Simulation summary

Formula, Symmetry, Case, Functional, Result
BaLa2O4, Cmcm, "P substituting for O (next to 2 Ba and 2 La), 12.5% P", hybrid DFT (HSE06), calculated gap between the highest occupied and lowest unoccupied levels 0.000 eV
rhombohedral germanium telluride, -, "molybdenum substitutional on germanium, site fraction 1/16", hybrid DFT (HSE06), calculated gap between the highest occupied and lowest unoccupied levels 0.000 eV; total magnetization of the cell 4 μ_B; largest local spin magnetic moment μ_spin 3.057 μ_B